| Crystal | Symmetry | System | Method | Result |
|---|---|---|---|---|
| W3Ta4Mo5 | Imm2 | - | HISS | calculated bandgap 0.00 eV |
| LaCuAs | P-6m2 | - | DFT (PBEsol) | density of states within about 0.2 eV of the Fermi energy 0.871 states/eV per atom; average band velocity magnitude at E_F 2.790 10⁵ m/s; modulus of rigidity (Hill average) 61.75 GPa; E_VRH 152.1 GPa; ħω_p (directional average) 3.416 eV; unscreened plasma energy in the basal plane 3.631 eV |
| YSH | P6_3/mmc | (11-20) plane strained biaxially by -1% | HSE06 hybrid DFT | lowest optical-branch frequency at the BZ center (negative for an imaginary mode) 129.9 cm-1 |
| Ca2CuO2Br | R-3m | - | DFT (PBEsol) | calculated E_g (direct) 2.750 eV |
| Mg3Hf2TiIr3Al3 | Imm2 | - | DFT (PBEsol) | transverse acoustic velocity v_T in polycrystalline form 2.663 km s⁻¹; Θ_D (elastic) 353.7 K |
| YLaIrZn | F-43m | - | r2SCAN-L | formation energy per atom -0.58 eV atom⁻¹ |
| InAl3As2SbP | Pm | constrained to the InGa3As2SbP lattice | PET-MAD-S 1.6 (machine-learned potential) | lowest optical-branch frequency at the BZ center (negative for an imaginary mode) 44.82 cm-1 |
| Al6N2P3As | P3m1 | - | r2SCAN+SOC | cell volume per atom 17.2 A^3/atom |
| MgGa2SiN4 | I-42m | - | r2SCAN+D3(BJ)-ATM | calculated E_g (direct) 3.593 eV |
| Nb3W2Al | P4/mmm | constrained to the V3W2Al lattice | BEEF-vdW | density of states within about 0.2 eV of the Fermi energy 0.569 states/eV per atom |
| Sc2ZnO4 | R3m | under 8 GPa pressure | HSE06+BSE | E_b^exc of the direct-exciton ground state 0.408 eV; lowest optically allowed excitonic transition energy 4.501 eV; refractive index at 589 nm including excitonic effects 2.099 |
| ZrTi2N3 | R32 | - | MACE-MPA-0 (machine-learned potential) | elastic constant C44 116.4 GPa; Poisson's ratio (Voigt–Reuss–Hill average) 0.245; longitudinal sound velocity v_l (polycrystalline) 8.669 km s⁻¹; transverse acoustic velocity v_T in polycrystalline form 5.038 km s⁻¹; Θ_D (elastic) 762.5 K |